According to r2SCAN+U, YFeSbO6 [P312] has a volume per atom of 12 Å³ per atom.
At the r²SCAN level, Zn<sub>3</sub>In<sub>2</sub>O<sub>6</sub> [P2<sub>1</sub>/m] shows a volume per atom of 13 Å³ per atom.